{"formula": "La2PdPt4Sn3", "sg": "P-4m2", "xc": "DFT (r2SCAN)", "unscreened plasma energy of the conduction electrons [eV]": 4.20, "minimum principal-axis bare plasma energy ħω_p,min [eV]": 2.59, "lowest plasmon energy [eV]": 12.27, "LSPR quality factor −ε′/ε″ (λ = 633 nm)": 0.10, "solar-weighted absorptance of an optically thick sample [%]": 43, "VLT (10 nm film) [%]": 33}
{"formula": "Sr2Zn3GaGe4", "sg": "P-4m2", "xc": "DFT (r2SCAN)", "Ge 4s orbital occupancy per atom": 1.6, "occupied Ge 4s band center relative to the Fermi level [eV]": -8.64, "Ge 4p orbital occupancy per atom": 3.6, "occupied Ge 4p band center relative to the Fermi level [eV]": -3.05}
{"formula": "monoclinic LaCF", "sg": "C2/m", "xc": "DFT (r2SCAN)", "remark": "metallic, and in good metals electrons carry most of the heat", "ratio of bulk to shear moduli (K/G)": 2.15, "longitudinal sound velocity [km s⁻¹]": 5.07, "transverse acoustic velocity [km s⁻¹]": 2.72, "average speed of sound [km s⁻¹]": 3.03, "Θ_D [K]": 354, "minimal lattice thermal conductivity (k_min) [W/m-K]": 0.90}
{"formula": "cubic YScRu4", "sg": "F-43m", "xc": "r2SCAN with spin–orbit coupling", "spin magnetisation [T]": 0.09}
{"formula": "tetragonal CdTh2N2Se2", "sg": "P42/nmc", "xc": "DFT (r2SCAN)", "average volume per atom [Å³ per atom]": 22.2}
{"formula": "FeAl2O4", "sg": "P1", "xc": "r2SCAN+U shifted to the HSE06 gap", "optical absorption edge at 1 μm⁻¹ (direct transitions only) [eV]": 4.00, "computed E_onset − E_g [eV]": 0.97, "optical absorption edge at 10 μm⁻¹ (direct transitions only) [eV]": 6.36, "α_direct at λ = 589 nm [per μm]": 0.00, "limiting efficiency of a 0.5-micrometre-thick solar cell based on the direct absorption spectrum [%]": 0.3}
{"formula": "rhombohedral CaY4Se5", "sg": "R-3m", "xc": "DFT (r2SCAN)", "remark": "metallic, and in good metals electrons carry most of the heat", "ratio of bulk to shear moduli (K/G)": 2.07, "longitudinal sound velocity [km s⁻¹]": 4.76, "transverse acoustic velocity [km s⁻¹]": 2.58, "average speed of sound [km s⁻¹]": 2.88, "Θ_D [K]": 296, "minimal lattice thermal conductivity (k_min) [W/m-K]": 0.66}
{"formula": "cubic HfZrCoNi", "sg": "F-43m", "xc": "DFT (r2SCAN)", "magnetic polarization J [T]": 0.051, "electron spin polarisation at ε_F [%]": 9}
{"formula": "Pd3AuBi8", "sg": "R-3", "xc": "r2SCAN+rVV10", "average volume per atom [Å³ per atom]": 26.0}
{"formula": "hexagonal ZrCuZn", "sg": "P-6m2", "xc": "DFT (r2SCAN)", "ε_2 at 0.5 eV excluding the intraband (Drude) term": 48, "ε_2 at 0.75 eV excluding the intraband (Drude) term": 44, "ε_2 at 1 eV excluding the intraband (Drude) term": 32, "ε_2 at 1.25 eV excluding the intraband (Drude) term": 32, "ε_2 at 1.5 eV excluding the intraband (Drude) term": 32, "ε_2 at 2 eV excluding the intraband (Drude) term": 28}
{"formula": "tetragonal Ti3Rh4Zn", "sg": "P4/mmm", "xc": "DFT (r2SCAN)", "partial DOS of Ti 3d states at E_F per eV and Ti atom": 1.11, "partial DOS of Rh 4d states at E_F per eV and Rh atom": 0.66, "partial DOS of Zn 3d states at E_F per eV and Zn atom": 0.007}
{"formula": "tetragonal Pt12Al3Sb", "sg": "P4/mmm", "xc": "DFT (r2SCAN)", "main component V_zz of the EFG tensor at Sb [×10²¹ V/m²]": 6.97, "Sb-site field-gradient asymmetry parameter": 0.00, "magnitude of e²qQ/h at the Sb site [MHz]": 91.5, "highest nuclear quadrupole resonance frequency of antimony [MHz]": 27.5}
{"formula": "triclinic Ac2NiNpO8", "sg": "P-1", "xc": "r2SCAN+U", "main component V_zz of the EFG tensor at Ni [×10²¹ V/m²]": -10.4, "Ni-site field-gradient asymmetry parameter": 0.46, "magnitude of e²qQ/h at the Ni site [MHz]": 40.7, "highest nuclear quadrupole resonance frequency of nickel [MHz]": 21.1, "main component V_zz of the EFG tensor at Ac [×10²¹ V/m²]": 31.2, "Ac-site field-gradient asymmetry parameter": 0.84}
{"formula": "monoclinic BiInSe2", "sg": "C2/m", "xc": "r2SCAN+rVV10", "Drude plasma energy ħΩ_p [eV]": 0.57, "Fermi velocity v_F (rms) [×10⁵ m/s]": 3.83, "product of electrical resistivity ρ and carrier mean free path λ [×10⁻¹⁶ Ω m²]": 701, "smallest intraband plasma frequency [eV]": 0.34, "maximum plasma energy ħω_p [eV]": 0.69, "electrical resistivity times electron mean free path (ρ·λ) for transport along the best axis [×10⁻¹⁶ Ω m²]": 468}
{"formula": "NbV2Sn", "sg": "P4/mmm", "xc": "DFT (r2SCAN)", "ε_2 at 0.5 eV excluding the intraband (Drude) term": 43, "ε_2 at 0.75 eV excluding the intraband (Drude) term": 26, "ε_2 at 1 eV excluding the intraband (Drude) term": 33, "ε_2 at 1.25 eV excluding the intraband (Drude) term": 28, "ε_2 at 1.5 eV excluding the intraband (Drude) term": 34, "ε_2 at 2 eV excluding the intraband (Drude) term": 30}
{"formula": "triclinic C5H9NO5Rh", "sg": "P-1", "xc": "r2SCAN+rVV10 shifted to the HSE06 gap", "optical absorption edge at 1 μm⁻¹ (direct transitions only) [eV]": 3.95, "computed E_onset − E_g [eV]": 0.02, "optical absorption edge at 10 μm⁻¹ (direct transitions only) [eV]": 5.35, "α_direct at λ = 589 nm [per μm]": 0.00, "limiting efficiency of a 0.5-micrometre-thick solar cell based on the direct absorption spectrum [%]": 0.0}
{"formula": "monoclinic CaYSc2Se4", "sg": "P2/m", "xc": "DFT (r2SCAN)", "ε′(633 nm)": -1.8, "imaginary part of the dielectric function at 633 nm": 2.4}
{"formula": "tetragonal Ti3Cu2", "sg": "I4/mmm", "xc": "DFT (r2SCAN)", "unscreened plasma energy of the conduction electrons [eV]": 3.81, "minimum principal-axis bare plasma energy ħω_p,min [eV]": 2.93, "lowest plasmon energy [eV]": 15.59, "solar-weighted absorptance of an optically thick sample [%]": 42, "VLT (10 nm film) [%]": 21, "hyperbolic bandwidth [eV]": 0.00}
{"formula": "orthorhombic FrGdZnS3", "sg": "Cmcm", "xc": "r2SCAN+rVV10", "Néel temperature [K]": 4.1, "T_MF [K]": 10, "θ_CW [K]": -9.9, "width of the magnon spectrum [meV]": 0.74, "maximum spin wave speed c_max [km s⁻¹]": 0.40}
{"formula": "monoclinic FrVS2", "sg": "C2/c", "xc": "r2SCAN+rVV10", "ΔE_hull [meV/atom]": 61, "theoretical density [g/cm3]": 4.61, "formation energy with SOC [eV per atom]": -1.316}
{"formula": "hexagonal ordered Ba0.75Sr0.25", "sg": "P-6m2", "xc": "DFT (r2SCAN)", "main component V_zz of the EFG tensor at Sr [×10²¹ V/m²]": 0.45, "Sr-site field-gradient asymmetry parameter": 0.00, "magnitude of e²qQ/h at the Sr site [MHz]": 3.34, "highest nuclear quadrupole resonance frequency of strontium [MHz]": 0.557}
{"formula": "TlAuHfTe3", "sg": "P21/m", "xc": "r2SCAN+rVV10", "Te 5s orbital occupancy per atom": 1.8, "occupied Te 5s band center relative to the valence band maximum [eV]": -11.61, "Te 5p orbital occupancy per atom": 4.4, "occupied Te 5p band center relative to the valence band maximum [eV]": -3.04}
{"formula": "tetragonal Ba2Rh3AgSn4", "sg": "P-4m2", "xc": "DFT (r2SCAN)", "Sn 5s orbital occupancy per atom": 1.5, "occupied Sn 5s band center relative to the Fermi level [eV]": -7.48, "Sn 5p orbital occupancy per atom": 2.9, "occupied Sn 5p band center relative to the Fermi level [eV]": -2.60}
{"formula": "orthorhombic WPt2Si3", "sg": "Pmc21", "xc": "DFT (r2SCAN)", "bulk modulus [GPa]": 216}